Relaxed structures from a DFT study of S on Ru's site at the basal ⟨a⟩ edge dislocation in Ru (P63/mmc)

They can include metastable forms and reference structures, such as a clean host or a free molecule. Learned potentials proposed many of the starting structures, and made any amorphous part.

The defect in the dipole's cell (Ru743S), relaxed in PBEsol with the first 494 atoms held:
744
Lattice="41.8698 0 0 0.0729 25.5336 2.3305 0 0 9.3219" pbc="T T T"
Ru 9.901 5.577 0.554
Ru 15.733 1.311 0.733
Ru 7.262 1.406 0.698
Ru 10.095 1.443 0.69
Ru 12.938 1.419 0.696
Ru 16.022 5.474 0.738
Ru 13.245 5.621 0.669
Ru 26.88 0.746 0.822
Ru 29.653 0.678 0.839
Ru 24.102 0.865 0.804
Ru 21.319 1.009 0.784
Ru 18.534 1.159 0.763
Ru 26.981 4.971 0.786
Ru 24.264 5.072 0.781
Ru 21.541 5.201 0.775
Ru 18.815 5.339 0.767
Ru 8.628 3.496 1.405
Ru 11.547 3.532 1.365
Ru 31.076 15.544 1.428
Ru 28.512 15.559 1.446
Ru 20.036 3.173 1.536
Ru 17.249 3.324 1.504
Ru 14.428 3.473 1.461
Ru 25.691 7.139 1.548
Ru 28.376 7.061 1.546
Ru 28.44 11.312 1.517
Ru 25.809 11.398 1.529
Ru 23.187 11.537 1.545
Ru 25.926 15.669 1.498
Ru 23.345 15.846 1.531
Ru 28.304 2.821 1.577
Ru 25.554 2.906 1.566
Ru 22.799 3.031 1.552
Ru 23.013 7.254 1.551
Ru 20.35 7.39 1.56
Ru 17.712 7.539 1.58
Ru 15.136 7.723 1.636
Ru 20.576 11.691 1.563
Ru 17.971 11.848 1.583
Ru 15.368 11.998 1.605
Ru 7.533 12.089 1.621
Ru 10.146 12.115 1.636
Ru 12.755 12.094 1.623
Ru 20.738 16.004 1.55
Ru 18.112 16.15 1.561
Ru 4.835 16.262 1.568
Ru 7.493 16.35 1.574
Ru 15.468 16.273 1.569
Ru 10.153 16.38 1.577
Ru 12.812 16.356 1.575
Ru 12.62 7.874 1.74
Ru 10.159 7.818 1.769
Ru 11.422 5.6 2.842
Ru 8.68 5.588 2.918
Ru 28.592 17.646 2.932
Ru 31.086 17.719 2.886
Ru 33.555 17.657 2.933
Ru 8.665 1.425 3.028
Ru 11.523 1.447 3.008
Ru 14.332 1.374 3.049
Ru 28.467 13.443 3.032
Ru 26.085 17.808 3.018
Ru 36.075 17.835 3.034
Ru 25.491 0.802 3.143
Ru 22.711 0.936 3.125
Ru 19.927 1.083 3.104
Ru 17.135 1.235 3.081
Ru 28.34 4.937 3.118
Ru 25.622 5.018 3.114
Ru 22.904 5.135 3.109
Ru 20.179 5.269 3.102
Ru 17.424 5.408 3.087
Ru 14.637 5.551 3.055
Ru 28.409 9.181 3.082
Ru 25.753 9.265 3.088
Ru 23.11 9.389 3.096
Ru 20.483 9.535 3.108
Ru 17.877 9.694 3.126
Ru 25.853 13.541 3.052
Ru 23.251 13.691 3.074
Ru 20.646 13.848 3.094
Ru 18.035 14.002 3.112
Ru 15.413 14.139 3.127
Ru 7.516 14.218 3.138
Ru 12.781 14.225 3.141
Ru 10.149 14.255 3.145
Ru 23.505 17.998 3.076
Ru 38.666 18.003 3.083
Ru 20.871 18.149 3.099
Ru 41.309 18.143 3.099
Ru 2.106 18.274 3.105
Ru 18.208 18.285 3.106
Ru 4.784 18.389 3.108
Ru 15.529 18.399 3.109
Ru 7.47 18.469 3.11
Ru 10.157 18.503 3.111
Ru 12.845 18.476 3.11
Ru 23.964 22.217 3.147
Ru 21.185 22.365 3.122
Ru 1.918 22.499 3.104
Ru 18.419 22.509 3.104
Ru 4.67 22.621 3.091
Ru 15.664 22.633 3.09
Ru 7.418 22.709 3.08
Ru 10.166 22.745 3.076
Ru 12.916 22.717 3.08
Ru 28.269 0.706 3.165
Ru 15.295 9.866 3.158
Ru 10.145 9.992 3.228
Ru 12.716 9.982 3.209
Ru 26.804 22.048 3.212
Ru 35.439 22.073 3.187
Ru 29.651 22.044 3.258
Ru 32.563 22.01 3.283
Ru 10.095 3.496 3.707
Ru 12.965 3.523 3.729
Ru 15.847 3.402 3.819
Ru 29.798 15.538 3.765
Ru 32.359 15.541 3.765
Ru 27.219 15.601 3.803
Ru 24.638 15.758 3.849
Ru 6.004 24.78 3.836
Ru 14.339 24.794 3.835
Ru 8.776 24.852 3.818
Ru 11.563 24.857 3.816
Ru 26.929 2.857 3.902
Ru 24.178 2.965 3.89
Ru 21.42 3.101 3.875
Ru 18.645 3.248 3.851
Ru 27.032 7.095 3.877
Ru 24.351 7.192 3.88
Ru 21.679 7.32 3.885
Ru 19.028 7.463 3.896
Ru 16.419 7.627 3.931
Ru 27.124 11.348 3.852
Ru 24.496 11.463 3.868
Ru 21.881 11.614 3.884
Ru 19.273 11.769 3.903
Ru 16.671 11.926 3.925
Ru 14.065 12.057 3.946
Ru 22.046 15.927 3.871
Ru 19.427 16.079 3.886
Ru 3.511 16.205 3.895
Ru 16.792 16.215 3.895
Ru 6.163 16.311 3.901
Ru 14.141 16.321 3.902
Ru 8.823 16.374 3.906
Ru 11.482 16.376 3.906
Ru 25.163 20.055 3.914
Ru 37.018 20.067 3.911
Ru 22.414 20.2 3.89
Ru 39.795 20.197 3.889
Ru 0.649 20.329 3.881
Ru 19.677 20.339 3.882
Ru 3.369 20.455 3.876
Ru 16.955 20.466 3.876
Ru 6.086 20.557 3.871
Ru 8.803 20.618 3.868
Ru 11.521 20.618 3.868
Ru 14.239 20.567 3.871
Ru 25.485 24.225 3.919
Ru 22.684 24.381 3.895
Ru 19.899 24.53 3.872
Ru 17.116 24.674 3.852
Ru 13.884 7.835 4.021
Ru 8.841 12.116 3.961
Ru 11.449 12.112 3.962
Ru 34.244 19.921 3.964
Ru 28.156 19.956 4.011
Ru 28.278 24.123 3.964
Ru 31.118 24.094 3.968
Ru 8.9 7.882 4.086
Ru 11.399 7.853 4.086
Ru 30.942 19.965 4.109
Ru 10.269 5.571 5.209
Ru 29.826 17.681 5.232
Ru 32.326 17.655 5.23
Ru 13.051 5.58 5.301
Ru 27.34 17.704 5.299
Ru 34.816 17.721 5.333
Ru 21.319 1.009 5.445
Ru 18.533 1.158 5.423
Ru 15.732 1.314 5.398
Ru 7.263 1.408 5.362
Ru 10.099 1.441 5.35
Ru 12.938 1.415 5.354
Ru 26.981 4.971 5.446
Ru 24.264 5.072 5.442
Ru 21.542 5.2 5.436
Ru 18.805 5.34 5.428
Ru 16.055 5.485 5.403
Ru 27.08 9.217 5.416
Ru 24.429 9.324 5.422
Ru 21.794 9.461 5.431
Ru 19.177 9.613 5.447
Ru 29.773 13.424 5.356
Ru 27.157 13.481 5.372
Ru 24.552 13.614 5.393
Ru 21.949 13.77 5.415
Ru 19.341 13.926 5.434
Ru 24.804 17.913 5.388
Ru 37.364 17.922 5.394
Ru 22.193 18.076 5.422
Ru 39.986 18.074 5.423
Ru 0.77 18.21 5.434
Ru 19.542 18.219 5.433
Ru 3.444 18.335 5.437
Ru 16.87 18.346 5.438
Ru 6.126 18.435 5.439
Ru 14.188 18.442 5.44
Ru 8.813 18.493 5.441
Ru 11.502 18.498 5.441
Ru 0.54 22.431 5.442
Ru 19.799 22.439 5.442
Ru 3.295 22.563 5.428
Ru 17.041 22.574 5.428
Ru 6.044 22.671 5.416
Ru 8.793 22.734 5.408
Ru 11.54 22.739 5.406
Ru 14.29 22.681 5.415
Ru 26.879 0.745 5.482
Ru 29.655 0.68 5.501
Ru 24.102 0.865 5.465
Ru 16.585 9.782 5.469
Ru 14.003 9.938 5.516
Ru 16.725 14.076 5.45
Ru 6.198 14.183 5.463
Ru 8.833 14.246 5.474
Ru 14.098 14.19 5.466
Ru 11.465 14.251 5.474
Ru 25.371 22.137 5.498
Ru 36.843 22.145 5.501
Ru 22.573 22.291 5.466
Ru 8.864 9.995 5.552
Ru 11.425 9.997 5.553
Ru 28.251 22.013 5.587
Ru 31.119 22.04 5.611
Ru 33.997 21.997 5.553
Ru 8.654 3.524 6.037
Ru 11.563 3.492 6.06
Ru 14.411 3.491 6.104
Ru 31.078 15.544 6.089
Ru 28.507 15.555 6.109
Ru 10.173 24.868 6.145
Ru 28.303 2.821 6.237
Ru 25.555 2.905 6.227
Ru 22.8 3.03 6.213
Ru 20.034 3.174 6.195
Ru 17.253 3.323 6.17
Ru 25.691 7.139 6.209
Ru 28.375 7.061 6.207
Ru 23.013 7.254 6.212
Ru 20.35 7.39 6.219
Ru 17.717 7.541 6.242
Ru 28.44 11.312 6.177
Ru 25.809 11.4 6.19
Ru 23.187 11.538 6.206
Ru 20.576 11.691 6.224
Ru 17.971 11.849 6.244
Ru 25.928 15.674 6.16
Ru 23.345 15.846 6.192
Ru 20.739 16.005 6.21
Ru 18.112 16.15 6.222
Ru 4.835 16.262 6.229
Ru 7.493 16.349 6.235
Ru 15.468 16.273 6.23
Ru 10.152 16.38 6.238
Ru 12.812 16.356 6.235
Ru 23.795 20.131 6.23
Ru 38.414 20.13 6.224
Ru 21.04 20.27 6.215
Ru 41.158 20.264 6.215
Ru 2.01 20.394 6.209
Ru 18.316 20.404 6.209
Ru 4.727 20.509 6.204
Ru 15.597 20.52 6.204
Ru 7.445 20.594 6.2
Ru 10.162 20.626 6.198
Ru 12.879 20.6 6.2
Ru 24.083 24.305 6.236
Ru 21.291 24.456 6.213
Ru 18.507 24.604 6.193
Ru 15.727 24.736 6.174
Ru 7.388 24.823 6.159
Ru 12.949 24.831 6.153
Ru 15.139 7.734 6.302
Ru 15.369 11.998 6.266
Ru 7.533 12.088 6.28
Ru 10.145 12.115 6.297
Ru 12.755 12.094 6.286
Ru 26.579 19.988 6.261
Ru 35.618 19.996 6.271
Ru 29.694 24.09 6.309
Ru 32.552 24.109 6.29
Ru 26.886 24.164 6.268
Ru 10.139 7.82 6.431
Ru 12.633 7.89 6.387
Ru 32.526 19.946 6.404
Ru 29.79 19.934 6.478
Ru 8.727 5.606 7.514
Ru 31.066 17.72 7.548
Ru 11.46 5.591 7.553
Ru 33.562 17.645 7.607
Ru 28.604 17.662 7.579
Ru 17.135 1.237 7.741
Ru 8.673 1.441 7.674
Ru 11.529 1.432 7.689
Ru 14.325 1.382 7.705
Ru 14.614 5.551 7.693
Ru 28.409 9.181 7.743
Ru 25.753 9.266 7.749
Ru 28.466 13.443 7.695
Ru 25.854 13.541 7.713
Ru 23.251 13.691 7.735
Ru 26.087 17.817 7.684
Ru 36.074 17.832 7.694
Ru 23.509 18.001 7.739
Ru 38.669 18.001 7.742
Ru 7.418 22.709 7.742
Ru 10.167 22.744 7.737
Ru 12.915 22.716 7.74
Ru 28.265 0.705 7.822
Ru 25.493 0.8 7.807
Ru 22.712 0.935 7.785
Ru 19.926 1.083 7.765
Ru 28.34 4.937 7.779
Ru 25.622 5.018 7.775
Ru 22.904 5.135 7.77
Ru 20.178 5.269 7.763
Ru 17.427 5.41 7.752
Ru 23.109 9.389 7.757
Ru 20.483 9.535 7.768
Ru 17.878 9.694 7.788
Ru 15.296 9.871 7.82
Ru 20.646 13.849 7.755
Ru 18.035 14.002 7.772
Ru 15.413 14.14 7.789
Ru 7.516 14.219 7.8
Ru 12.781 14.225 7.801
Ru 10.149 14.255 7.806
Ru 20.871 18.149 7.758
Ru 41.309 18.143 7.761
Ru 2.105 18.275 7.767
Ru 18.207 18.285 7.767
Ru 4.785 18.389 7.769
Ru 15.53 18.399 7.77
Ru 7.469 18.47 7.771
Ru 10.158 18.503 7.772
Ru 12.845 18.476 7.771
Ru 23.968 22.215 7.813
Ru 21.182 22.366 7.782
Ru 1.919 22.499 7.765
Ru 18.419 22.508 7.765
Ru 4.671 22.622 7.751
Ru 15.664 22.633 7.752
Ru 10.147 9.992 7.889
Ru 12.711 9.979 7.872
Ru 32.588 22.04 7.914
Ru 26.789 22.065 7.855
Ru 35.429 22.061 7.863
Ru 29.669 22.006 7.952
Ru 10.09 3.501 8.373
Ru 12.978 3.547 8.415
Ru 29.799 15.545 8.422
Ru 32.359 15.534 8.429
Ru 21.419 3.101 8.536
Ru 18.647 3.249 8.515
Ru 15.836 3.402 8.469
Ru 27.032 7.094 8.539
Ru 24.351 7.193 8.541
Ru 21.679 7.32 8.545
Ru 27.124 11.346 8.514
Ru 24.496 11.464 8.529
Ru 21.881 11.613 8.545
Ru 27.218 15.601 8.463
Ru 24.641 15.761 8.508
Ru 22.045 15.927 8.533
Ru 19.428 16.078 8.547
Ru 39.789 20.197 8.549
Ru 0.649 20.33 8.542
Ru 19.678 20.338 8.543
Ru 3.37 20.455 8.537
Ru 16.956 20.466 8.537
Ru 6.086 20.557 8.532
Ru 8.803 20.615 8.529
Ru 11.521 20.622 8.529
Ru 14.238 20.566 8.532
Ru 19.899 24.531 8.533
Ru 17.116 24.675 8.513
Ru 6.003 24.781 8.498
Ru 8.778 24.85 8.479
Ru 14.338 24.793 8.495
Ru 11.565 24.858 8.479
Ru 26.929 2.857 8.563
Ru 24.178 2.964 8.551
Ru 19.03 7.463 8.559
Ru 16.42 7.631 8.595
Ru 19.273 11.769 8.564
Ru 16.671 11.928 8.587
Ru 8.841 12.112 8.62
Ru 11.449 12.118 8.625
Ru 14.064 12.053 8.607
Ru 3.511 16.204 8.556
Ru 16.792 16.216 8.557
Ru 6.163 16.312 8.562
Ru 14.141 16.32 8.564
Ru 8.823 16.373 8.567
Ru 11.483 16.377 8.567
Ru 27.972 19.916 8.646
Ru 34.109 19.956 8.64
Ru 25.195 20.064 8.578
Ru 37.046 20.061 8.569
Ru 22.405 20.2 8.551
Ru 28.279 24.119 8.621
Ru 31.122 24.092 8.628
Ru 25.484 24.228 8.584
Ru 22.684 24.38 8.554
Ru 13.888 7.837 8.66
Ru 8.905 7.877 8.739
Ru 11.405 7.865 8.753
Ru 31.312 19.96 8.766
Ru 29.821 17.669 9.887
Ru 32.321 17.66 9.899
Ru 29.773 13.418 10.015
Ru 27.158 13.485 10.033
Ru 27.336 17.702 9.981
Ru 34.813 17.72 9.978
Ru 24.803 17.91 10.046
Ru 27.08 9.218 10.076
Ru 24.429 9.323 10.083
Ru 21.794 9.461 10.093
Ru 19.177 9.613 10.107
Ru 16.581 9.779 10.133
Ru 24.551 13.611 10.053
Ru 21.949 13.771 10.076
Ru 19.341 13.926 10.095
Ru 16.725 14.075 10.112
Ru 6.198 14.181 10.124
Ru 8.833 14.248 10.134
Ru 11.465 14.249 10.136
Ru 14.098 14.192 10.126
Ru 37.364 17.924 10.055
Ru 22.192 18.076 10.081
Ru 39.985 18.074 10.086
Ru 0.77 18.21 10.094
Ru 19.542 18.219 10.095
Ru 3.444 18.335 10.098
Ru 16.87 18.346 10.099
Ru 6.126 18.434 10.101
Ru 14.188 18.444 10.101
Ru 8.813 18.495 10.102
Ru 11.502 18.497 10.102
Ru 22.571 22.291 10.124
Ru 0.54 22.431 10.102
Ru 19.8 22.439 10.104
Ru 3.295 22.563 10.089
Ru 17.041 22.575 10.089
Ru 6.044 22.671 10.077
Ru 8.793 22.735 10.068
Ru 11.541 22.739 10.069
Ru 14.289 22.68 10.076
Ru 14.004 9.938 10.177
Ru 8.863 10.001 10.21
Ru 11.424 9.991 10.218
Ru 28.238 21.991 10.223
Ru 33.982 22.011 10.238
Ru 25.381 22.137 10.17
Ru 36.852 22.145 10.153
Ru 31.124 22.035 10.268
Ru 15.725 24.739 10.833
Ru 7.392 24.823 10.816
Ru 12.953 24.833 10.817
Ru 10.167 24.869 10.807
Ru 26.602 19.988 10.945
Ru 35.639 19.993 10.914
Ru 23.791 20.129 10.887
Ru 38.411 20.131 10.888
Ru 21.041 20.27 10.877
Ru 41.159 20.264 10.876
Ru 2.01 20.394 10.87
Ru 18.316 20.404 10.87
Ru 4.728 20.509 10.865
Ru 15.597 20.52 10.865
Ru 7.445 20.593 10.861
Ru 10.162 20.626 10.859
Ru 12.88 20.6 10.861
Ru 26.892 24.157 10.934
Ru 24.082 24.303 10.898
Ru 21.292 24.456 10.874
Ru 18.506 24.604 10.854
Ru 29.687 24.105 10.951
Ru 32.544 24.093 10.967
Ru 29.75 19.946 11.086
Ru 32.478 19.928 11.131
Ru 4.471 1.299 0.74
Ru 4.172 5.471 0.748
Ru 7.103 5.578 0.681
Ru 32.439 0.684 0.839
Ru 35.212 0.75 0.82
Ru 37.988 0.863 0.807
Ru 40.769 1.005 0.787
Ru 1.678 1.15 0.764
Ru 29.698 4.915 0.788
Ru 32.415 4.92 0.789
Ru 35.133 4.976 0.785
Ru 37.844 5.065 0.787
Ru 40.57 5.193 0.777
Ru 1.426 5.335 0.768
Ru 0.191 3.168 1.54
Ru 2.963 3.312 1.514
Ru 5.787 3.471 1.457
Ru 31.064 7.032 1.546
Ru 33.75 7.064 1.547
Ru 39.115 7.26 1.54
Ru 31.073 11.28 1.512
Ru 33.706 11.316 1.516
Ru 36.339 11.408 1.53
Ru 38.963 11.544 1.543
Ru 33.65 15.555 1.456
Ru 36.231 15.683 1.505
Ru 38.817 15.852 1.535
Ru 41.429 15.998 1.549
Ru 31.05 2.791 1.581
Ru 33.8 2.825 1.577
Ru 36.543 2.904 1.569
Ru 39.3 3.028 1.555
Ru 36.449 7.145 1.561
Ru 41.758 7.39 1.56
Ru 2.552 7.53 1.576
Ru 5.147 7.699 1.621
Ru 41.578 11.692 1.558
Ru 2.317 11.84 1.579
Ru 4.921 11.984 1.602
Ru 2.19 16.14 1.56
Ru 7.662 7.888 1.708
Ru 5.597 5.537 3.048
Ru 31.078 13.42 3.021
Ru 33.689 13.446 3.037
Ru 36.598 0.801 3.143
Ru 39.382 0.936 3.125
Ru 0.286 1.08 3.107
Ru 3.072 1.224 3.084
Ru 5.875 1.366 3.051
Ru 31.057 4.91 3.12
Ru 33.775 4.939 3.118
Ru 36.489 5.016 3.117
Ru 39.213 5.143 3.108
Ru 0.064 5.268 3.107
Ru 2.804 5.401 3.093
Ru 31.069 9.156 3.08
Ru 33.729 9.185 3.081
Ru 36.385 9.275 3.085
Ru 39.036 9.393 3.099
Ru 41.668 9.541 3.101
Ru 2.406 9.684 3.119
Ru 36.301 13.552 3.053
Ru 38.905 13.688 3.077
Ru 41.515 13.85 3.092
Ru 2.26 13.993 3.11
Ru 4.884 14.128 3.126
Ru 38.25 22.215 3.148
Ru 41.03 22.361 3.12
Ru 31.045 0.668 3.173
Ru 33.828 0.709 3.159
Ru 4.992 9.85 3.151
Ru 7.577 9.971 3.202
Ru 4.373 3.387 3.819
Ru 7.218 3.536 3.766
Ru 37.772 7.204 3.838
Ru 29.757 11.285 3.844
Ru 32.39 11.289 3.844
Ru 34.941 15.609 3.811
Ru 29.678 2.797 3.912
Ru 32.425 2.8 3.911
Ru 35.172 2.858 3.903
Ru 37.924 2.955 3.882
Ru 40.673 3.103 3.88
Ru 1.572 3.242 3.86
Ru 29.719 7.038 3.877
Ru 32.408 7.041 3.877
Ru 35.098 7.099 3.877
Ru 40.458 7.336 3.859
Ru 1.236 7.46 3.892
Ru 3.856 7.61 3.922
Ru 35.025 11.35 3.853
Ru 37.654 11.47 3.869
Ru 40.274 11.623 3.881
Ru 1.014 11.764 3.899
Ru 3.618 11.915 3.922
Ru 6.225 12.043 3.942
Ru 37.52 15.775 3.851
Ru 40.12 15.93 3.873
Ru 0.873 16.073 3.886
Ru 36.746 24.235 3.92
Ru 39.541 24.378 3.894
Ru 0.451 24.524 3.875
Ru 3.229 24.663 3.855
Ru 6.406 7.81 3.983
Ru 33.953 24.124 3.957
Ru 40.768 1.004 5.446
Ru 1.676 1.152 5.427
Ru 4.471 1.296 5.399
Ru 35.128 4.969 5.447
Ru 37.825 5.05 5.426
Ru 40.567 5.207 5.436
Ru 1.422 5.334 5.426
Ru 4.198 5.466 5.409
Ru 6.972 5.612 5.356
Ru 29.739 9.161 5.412
Ru 32.401 9.159 5.412
Ru 35.059 9.225 5.413
Ru 37.736 9.346 5.423
Ru 40.354 9.506 5.42
Ru 1.105 9.613 5.438
Ru 32.381 13.419 5.356
Ru 34.997 13.492 5.375
Ru 37.605 13.621 5.395
Ru 40.211 13.776 5.415
Ru 0.953 13.923 5.433
Ru 3.571 14.063 5.448
Ru 32.441 0.681 5.5
Ru 35.21 0.748 5.482
Ru 37.989 0.864 5.463
Ru 29.699 4.918 5.451
Ru 32.415 4.918 5.45
Ru 3.703 9.759 5.466
Ru 6.279 9.924 5.505
Ru 39.645 22.29 5.46
Ru 5.777 3.46 6.131
Ru 33.645 15.561 6.115
Ru 31.052 2.792 6.242
Ru 33.796 2.822 6.24
Ru 36.541 2.897 6.231
Ru 39.301 3.033 6.215
Ru 0.184 3.172 6.201
Ru 2.967 3.314 6.172
Ru 31.065 7.032 6.207
Ru 33.763 7.066 6.209
Ru 36.42 7.147 6.211
Ru 41.79 7.404 6.218
Ru 2.529 7.533 6.232
Ru 31.074 11.28 6.172
Ru 33.706 11.316 6.179
Ru 36.341 11.406 6.187
Ru 38.965 11.53 6.203
Ru 41.581 11.698 6.22
Ru 2.318 11.84 6.24
Ru 36.231 15.686 6.166
Ru 38.817 15.839 6.194
Ru 41.43 16.004 6.212
Ru 2.19 16.139 6.222
Ru 38.146 24.304 6.234
Ru 40.932 24.451 6.214
Ru 1.84 24.594 6.195
Ru 4.617 24.726 6.175
Ru 5.144 7.696 6.281
Ru 4.921 11.985 6.263
Ru 35.339 24.164 6.268
S 38.903 6.923 6.383
Ru 7.669 7.877 6.381
Ru 3.073 1.224 7.745
Ru 5.872 1.363 7.714
Ru 5.577 5.54 7.726
Ru 31.07 9.156 7.74
Ru 33.731 9.187 7.745
Ru 36.395 9.274 7.744
Ru 39.037 9.427 7.746
Ru 31.076 13.42 7.682
Ru 33.689 13.445 7.696
Ru 36.303 13.539 7.713
Ru 38.906 13.699 7.736
Ru 31.05 0.666 7.833
Ru 33.824 0.71 7.825
Ru 36.597 0.803 7.804
Ru 39.38 0.933 7.787
Ru 0.289 1.079 7.764
Ru 31.057 4.91 7.78
Ru 33.774 4.939 7.781
Ru 36.485 5.015 7.779
Ru 39.211 5.104 7.812
Ru 0.062 5.275 7.761
Ru 2.805 5.401 7.753
Ru 41.659 9.531 7.759
Ru 2.404 9.689 7.784
Ru 4.991 9.846 7.811
Ru 41.513 13.838 7.755
Ru 2.26 13.992 7.771
Ru 4.883 14.128 7.786
Ru 38.255 22.221 7.805
Ru 41.027 22.359 7.782
Ru 7.572 9.978 7.861
Ru 7.233 3.524 8.403
Ru 40.691 3.085 8.542
Ru 1.575 3.242 8.515
Ru 4.366 3.388 8.487
Ru 29.719 7.04 8.538
Ru 32.407 7.04 8.537
Ru 35.094 7.1 8.54
Ru 29.757 11.287 8.504
Ru 32.389 11.287 8.504
Ru 35.026 11.353 8.513
Ru 37.654 11.475 8.528
Ru 40.273 11.617 8.541
Ru 34.941 15.609 8.471
Ru 37.521 15.771 8.513
Ru 40.12 15.93 8.534
Ru 0.872 16.071 8.547
Ru 0.451 24.522 8.534
Ru 3.229 24.664 8.516
Ru 29.677 2.797 8.571
Ru 32.423 2.8 8.572
Ru 35.172 2.858 8.564
Ru 37.913 2.951 8.555
Ru 37.76 7.2 8.558
Ru 40.481 7.332 8.568
Ru 1.241 7.461 8.553
Ru 3.858 7.608 8.582
Ru 1.013 11.765 8.561
Ru 3.619 11.913 8.581
Ru 6.224 12.047 8.604
Ru 33.955 24.127 8.621
Ru 36.745 24.232 8.578
Ru 39.541 24.386 8.556
Ru 6.41 7.811 8.658
Ru 32.38 13.423 10.019
Ru 34.998 13.486 10.035
Ru 29.739 9.159 10.072
Ru 32.399 9.162 10.072
Ru 35.06 9.222 10.077
Ru 37.71 9.337 10.081
Ru 40.35 9.473 10.092
Ru 1.102 9.609 10.102
Ru 3.701 9.763 10.124
Ru 37.604 13.623 10.057
Ru 40.21 13.775 10.078
Ru 0.952 13.919 10.094
Ru 3.57 14.063 10.109
Ru 39.642 22.29 10.124
Ru 6.283 9.922 10.167
Ru 4.617 24.724 10.838
Ru 35.345 24.166 10.926
Ru 38.145 24.307 10.897
Ru 40.933 24.449 10.875
Ru 1.84 24.593 10.855
